Calculated properties

crystal, symmetry, system, method, remark, result
Ag_6/ML-WS2 (ML = monolayer), -, "lowest total energy among the structures sampled, no cluster-surface reaction", rev-vdW-DF2, the same calculation in r2SCAN+rVV10 missed its lab check, binding energy per atom against isolated adatoms (positive if bound) 1.13 eV; energy per atom relative to the bulk metal 1.06 eV; binding energy per atom against free atoms (positive if bound) 1.70 eV; energy to split into adsorbed clusters of 4 and 2 atoms 1.93 eV; energy to split into adsorbed clusters of 3 and 3 atoms 2.34 eV
gas-phase reaction GaCl2(OtBu) → GaCl(OtBu) + Cl, -, -, r²SCAN-D4//PBE0-D3(BJ), not checked against measurements, bond dissociation enthalpy at 298 K 401.2 kJ/mol
extra Zn atom in OSG (SiCOH) with a methyl group on every Si, -, EF = (E_VBM + E_CBM)/2, PBEsol on r²SCAN geometries, not checked against measurements; the glass is a bond-switching model; no lower charge was tried, most stable charge state 0.00 e
methylated amorphous SiO2 with 2.8 Si-CH3/nm² and 1.4 OH/nm² (model of SiOCH), -, "reaction O-H* + B2H6 → O-BH2* + BH3* + H2 (with further changes of bonds), cell footprint 1.45 nm², gas pressure set to 10 Pa", transition-state theory on optB88-vdW//r²SCAN+rVV10, r2SCAN+rVV10 missed its lab check on sticking probabilities; one patch of a glass that a learned potential made; other bonds change too; the slab may have a lower form, "log10 of the net rate per site in s⁻¹, ignoring competing reactions (150 °C) -6.8; log10 of the net rate per site in s⁻¹, ignoring competing reactions (250 °C) -5.2; log10 of the net rate per site in s⁻¹, ignoring competing reactions (350 °C) -4.2; log10 of the net rate per site in s⁻¹, ignoring competing reactions (450 °C) -3.4"
"SiH3 adsorbed on bare Ge(100), with buckled dimers (p(2×2))", -, "coverage 0.78 per nm², intact", HSE06-D3//r²SCAN+rVV10, the same calculation in r2SCAN+rVV10 missed its lab check, adsorption energy (negative if bound) -2.49 eV
"the aqueous cleavage of the Si-C bond of Si(OH)3-CH2NH2 (a cluster model of a low-k film, as made or after a plasma) by acid hydrolysis with H3O⁺", -, "3 further explicit waters, etchant at 1 mol/L, associative path", ωB97M-V/SMD//B3LYP-D4, this method missed its lab check, "Gibbs energy barrier at 25 °C (largest rise from the reactants or any minimum reached first) 159.7 kJ/mol; log10 of the Eyring rate per bond in s⁻¹ (25 °C, 1 mol/L of etchant) -15.2; log10 of the second-order Eyring rate constant per bond in L mol⁻¹ s⁻¹ (25 °C, dilute limit) -7.9"
am-Al2O3 with 7.2 F per nm² of surface, -, "reaction AlH* + 2 F* → Al vacancy + AlHF2(g) at a top Al atom (originally bonded to 2 O and 2 F), 1.11 nm^2 surface supercell", r²SCAN+rVV10, "not checked against measurements; one patch of a glass that a learned potential made; the surface is metastable, as it has a lower form", desorption energy of the etch product 3.13 eV
electron-impact ion-pair formation from gas-phase RuI2 giving RuI⁺ and I⁻, -, -, B2GP-PLYP-D3(BJ)//ωB97X-D3(BJ), not checked against measurements, thermochemical threshold energy at 0 K 7.59 eV
"freestanding HfO2 membrane with (101) faces and 6 cation layers, derived from the tetragonal P42/nmc polymorph", -, "H2O adsorbed on both surfaces at 2 per 45 Å² each, indexed to lattice parameters 3.6, 3.6 and 5.2 Å", r²SCAN+rVV10, not checked against measurements, energy relative to the bulk monoclinic (P21/c) phase and free H2O at 0 K 222.1 meV per cation; energy of the crystal that it was cut from relative to the bulk monoclinic (P21/c) phase 127.8 meV per cation
splitting of CHCCHCHCHC* into co-products CCHCHCHC* and CH* on the (111) face of copper, -, -, r²SCAN+rVV10//rev-vdW-DF2, the same calculation in rev-vdW-DF2 missed its lab check, activation barrier from the adsorbed reactant 1.85 eV
amorphous Si3N4 with surface densities of 4.3 NH2 and 4.3 NH per nm², -, "inhibitor layer of phenol (bound by phenol → C6H5O* + H*, opening a bond of the surface), simulation cell cross-section 1.16 nm²", ωB97M-V//r²SCAN+rVV10, r2SCAN+rVV10 missed its lab check on layers' densities and losses; one patch of a glass that a learned potential made; sensitive to the site; the slab has a lower form, reaction energy per added molecule (from 0 to 0.9 per nm²) -1.92 eV; reaction energy per added molecule (from 0.9 to 1.7 per nm²) -1.88 eV; reaction energy per added molecule (from 1.7 to 2.6 per nm²) -1.23 eV
ScSi, Cmcm, 0.2 at.% excess Si, r²SCAN + dilute-defect thermodynamics, this method missed its lab check on diffusion in compounds, "effective activation energy at 300 °C of diffusion by the Sc vacancy, formation plus migration (along c) 2.87 eV; effective activation energy at 300 °C of diffusion by the Si vacancy, formation plus migration (along c) 4.30 eV; effective activation energy at 300 °C of diffusion by the Sc antisite-vacancy pair, formation plus migration (along c) 11.44 eV; effective activation energy at 300 °C of diffusion by the divacancy, formation plus migration (along c) 4.80 eV; effective activation energy at 300 °C of diffusion by the Sc interstitial, formation plus migration (along c) 8.14 eV; effective activation energy at 300 °C of diffusion by the Si interstitial, formation plus migration (along c) 3.15 eV"
gaseous HfH2F⁻, -, "singlet, anion of: fluorodihydridohafnium", PBE0-D3(BJ)//ωB97X-D3(BJ), -, electronic energy of the triplet relative to the singlet 0.15 eV
bcc W(110) / 4 atomic planes of hcp Ti(0001) / hcp Ru(0001) junction, -, "stacking sequence from the bottom, 10:9:12 surface-cell match, coherency strain at most 3.8%, relative azimuthal rotation of close-packed rows between neighbours 0° then 29°", PBEsol, the same calculation in r2SCAN missed its lab check; an idealized interface, work of adhesion (between the lower W and the Ti) 5.29 J/m²; work of adhesion (between the Ti and the upper Ru) 5.19 J/m²
"initially bare bixbyite In2O3(111), after replacing 3.4 O per nm² by 2 Cl each", -, 1.78 nm² cell, r²SCAN+rVV10, "a rebuilt layer, which a real surface needn't reach", number of broken back bonds in the cell 2
random bcc W0.667Ti0.333 alloy, -, -, r2SCAN, this method probably overstates the magnetism, lattice constant a 3.171 Å; mean Ti-Ti bond length 2.799 Å; mean Ti-W bond length 2.752 Å; mean W-W bond length 2.730 Å
4H-carborundum, P63mc, "substitutional S impurity at the Si site, 4H structure, charge state 0, at the silicon site coordinated by 4 carbon atoms at 1.88 to 1.89 Å", r2SCAN, -, Bader charge of C (mean over 3 atoms 1.8 Å from the defect's centre) -1.95 e; Bader charge of C (one atom 2.5 Å from the defect's centre) -2.58 e; Bader charge of Si (mean over 3 atoms 2.9 Å from the defect's centre) 2.75 e; Bader charge of Si (mean over 6 atoms 3.1 Å from the defect's centre) 2.72 e; Bader charge of C (one atom 3.2 Å from the defect's centre) -2.72 e; Bader charge of Si (mean over 3 atoms 3.3 Å from the defect's centre) 2.76 e
the reaction Ru(cymene)(chd)(g) + 16 O2(g) → Ru(s) + 16 CO2(g) + 11 H2(g), -, "chd: 1,3-cyclohexadiene, cymene: p-cymene", ωB97M(2) with measured sublimation enthalpies, the same calculation in ωB97M-V missed its lab check, reaction enthalpy at 298 K -64.87 eV
"bare, flat fcc Ir(311) surface", -, primitive surface unit cell, r²SCAN + Boltzmann transport, this method missed its lab check, "diffuseness 1 - p of electron scattering (share of drift momentum lost, 0 if specular) 0.710; added resistivity times thickness per surface of a thick film (averaged over current directions) 5.16 μΩ cm nm; added resistivity times thickness per surface of a thick film (current along [01-1]) 3.60 μΩ cm nm; added resistivity times thickness per surface of a thick film (current along [2-3-3]) 6.71 μΩ cm nm; diffuseness 1 - p of electron scattering (share of drift momentum lost, 0 if specular) (before relaxation) 0.710; added resistivity times thickness per surface of a thick film (if it were fully diffuse) 7.27 μΩ cm nm"
rhombohedral barium metatitanate, -, substitutional B impurity at the O site, DD-RSH-CAM, -, "distance from the B atom to its nearest neighbour, O (charge +5) 1.37 Å; displacement of the B atom from the lattice site (charge +5) 2.41 Å; distance from the B atom to its nearest neighbour, O (charge +4) 1.36 Å; displacement of the B atom from the lattice site (charge +4) 2.47 Å; distance from the B atom to its nearest neighbour, Ti (charge -2) 2.06 Å; displacement of the B atom from the lattice site (charge -2) 0.05 Å"
reaction Mo(C6H6)* → Mo(cyclo[CCHCHCHCHCH])* + H* on Si-terminated tetragonal MoSi2(112), -, -, RPBE//rev-vdW-DF2, this method puts whole depositions too far uphill, reaction energy (each species adsorbed separately) -0.12 eV
"hydroxylated MgO(111), with 13.1 bridging OH per nm²", -, "band of the rock of CH3 bonded to Si (mixed with the antisymmetric Si-C stretch of CH3 bonded to Si; the 3rd highest in wavenumber of 3 such; 2 modes per cell) at the reacting site after the step O-H* + SiMe3(NMe2) → O-SiMe3* + HNMe2, 0.9 nm² cell", PBEsol, such values missed their lab check in r2SCAN+rVV10; the product may have lower forms, harmonic wavenumber (intensity-weighted mean) 626 cm-1
the reaction SiCl3OC(CH3)(CHC(CH3)(O))* → SiCl2OC(CH3)(CHC(CH3)(O))* + Cl* on Si-terminated CoSi2(111), -, -, optB88-vdW//rev-vdW-DF2, "the same calculation in rev-vdW-DF2 missed its lab check; a lower, chelated state may have been missed", activation barrier from the adsorbed reactant 1.09 eV
CH3 on Mo(110) with 10.7 preadsorbed F atoms per nm², -, cell cross-section 1.12 nm^2, optB88-vdW//rev-vdW-DF2, the same calculation in rev-vdW-DF2 missed its lab check on clean surfaces; the layer has a lower arrangement that the search missed, adsorption energy (negative if bound) -2.26 eV; change in adsorption energy from the clean surface (positive if weaker) 0.31 eV
"In-Ga-Zn oxide (amorphous, 1:2:1 metal atomic ratio)", -, "In atom (with a share of the trapped electrons; neighbours O at 2.12, 2.16, 2.18 and 2.46 Å; nearest metal Ga at 2.67 Å; 1.44 Å from the defect) at an O vacancy (charge 0; the missing O was bonded to 1 In, 2 Ga and 1 Zn; nearest metals In at 1.4 Å, Ga at 1.8 Å, Zn at 2.5 Å, Ga at 2.5 Å and Ga at 3.5 Å)", HSE06 ΔSCF on r²SCAN geometries, not checked against measurements; a learned potential made the glass, core-level In 3d binding-energy shift (relative to its element's mean in the defect-free film) -0.12 eV
amorphous In-Ga-Zn oxide (In:Ga:Zn = 2:1:1), -, "O atom (bonded to 1 In, 2 Ga and 1 Zn; 3.51 Å from the defect) at interstitial H (charge +1; as a hydroxyl; nearest metals In at 2.6 Å, In at 2.7 Å, In at 2.7 Å, Zn at 2.8 Å and Ga at 3.2 Å)", r2SCAN, "not checked against measurements; a learned potential made the glass; without the cell's charged background, about 0.2 eV higher per unit of positive charge; with the core hole its sign may differ", initial-state O 1s binding-energy shift (relative to its element's mean in the defect-free film) 0.52 eV; initial-state O 1s binding-energy shift (relative to the same atom without the defect) 0.12 eV
a vacancy of S in free-standing monolayer 2H-MoS2, -, -, r²SCAN+rVV10+SOC, such values missed their lab check, transition level above valence band (0/-1) 1.53 eV; transition level below conduction band (0/-1) 0.20 eV; transition level relative to the vacuum level (0/-1) -4.60 eV
amorphous oxide of In and Ga in the atomic ratio 3:1, -, "O atom (bonded to 2 In and 1 Ga; to 3 In and 1 Ga without the defect; 2.39 Å from the defect) at an O vacancy (charge 0; the missing O was bonded to 4 In; nearest metals In at 1.9 Å, In at 2.1 Å, In at 2.3 Å, In at 3.0 Å and Ga at 3.2 Å)", HSE06 on r²SCAN geometries, such values missed their lab check; a learned potential made the glass; it may ionize in a larger cell, quadrupole coupling C_Q of ¹⁷O 4.46 MHz
tantalum(III) nitride (TaN), Fm-3m, "randomly distributed C_N substitutional defects, N-site fraction 6%, overall site fraction 2.9/100", r²SCAN on PBEsol geometries, the perfect host distorts too, rough share of the projected density of states at the Fermi level (on Ta) 87 %; rough share of the projected density of states at the Fermi level (on N) 12 %; rough share of the projected density of states at the Fermi level (on C) 1 %
dissociation of adsorbed PO into adsorbed O and P on Al/Sc-terminated Al3Sc(111), -, -, r²SCAN+rVV10//rev-vdW-DF2, not checked against measurements, reaction energy (each species adsorbed separately) -2.39 eV
the gas-phase dissociation ReO2(OMe)⁻ → ReO2 + OCH3⁻, -, -, ωB97M-V//ωB97X-D3(BJ), not checked against measurements, dissociation energy at 0 K 5.07 eV
gas-phase reaction Al(N(CH3)2)2(iPr-amd) → AlH(N(CH3)2)(iPr-amd) + CH3NCH2, -, "iPr-amd: N,N'-diisopropylacetamidinate", optB88-vdW//PBE0-D3(BJ), not checked against measurements, reaction enthalpy at 298 K 157.0 kJ/mol